First-principles data

According to r2SCAN+rVV10, the etch step (*Ge)2GeF2 + HF(g) → (*Ge)GeF3 + *GeH (HF breaking the Ge-Ge back bond; once the site has reacted with 1 F2) on (2×1) Ge(100) with one fluorine atom chemisorbed on each atom of the surface dimers (cell area 1.28 nm²) has a product Ge-F bond length (new bond) of 1.76 Å and a product Ge-H bond length (new bond) of 1.53 Å.